First-principles data

compound & case & functional & remark & ⁷¹Ga C_Q [MHz] & electric-field-gradient (EFG) asymmetry η \\
\hline
amorphous InGaZnO$_{4}$ generated with a cooling rate of 270 K/ps & Ga atom (bonded to 4 O; 3.50 Å from the defect) at interstitial H (charge -1; as a hydroxyl; nearest metals Zn at 2.4 Å, Zn at 2.5 Å, Ga at 2.5 Å, Zn at 2.9 Å and Zn at 3.1 Å) & r2SCAN meta-GGA & such values missed their lab check; a learned potential made the glass; metals trap two of the electrons, and in HSE06 such forms are almost never as stable as charge +1 & 17.5 & 0.08 \\